Compound  System  Functional  Remark  Result
Si$_{0.5}$Ge$_{0.5}$(100)-2×1:H (one per dimer atom) + O (19.6 per nm²)  recoil ejection of SiO from the surface, kick along the outward normal to the group SiO as a whole with ligands that it shared with its neighbours, which has 2 Si-O, 1 Si-Ge and 1 O-Si bonds to the surface and whose Si lies 4.75 Å below the highest atom, 1.22 nm² cell at 0 K, one trajectory after a recoil of 16.37 eV  r2SCAN molecular dynamics  may be off, as the trajectory didn't conserve energy well  largest displacement in the slab (as the SiO comes clear) 1.97 Å
α-quartz SiO2(0001) with 9.7 geminal silanols per nm², then modified (added HF: 0.7 per nm²)  recoil ejection of H2O from the surface, kick along the outward normal to the group H2O as a whole, which has no covalent bonds to the surface and whose O lies 0.68 Å below the highest atom, 1.44 nm² cell at 0 K, one trajectory after a recoil of 0.7894 eV  r2SCAN molecular dynamics  may be off, as the trajectory didn't conserve energy well  largest displacement in the slab (as the H2O comes clear) 0.35 Å